{"formula": "Cd6Se3TeS2", "sg": "P31m", "xc": "r²SCAN", "ΔEf [eV/atom]": -0.74}
{"formula": "AcLaTl2Se2S2", "sg": "P2/m", "xc": "optB86b-vdW", "remark": "doubtful: it includes the strain energy of another functional's geometry", "ΔEf [eV/atom]": -1.54}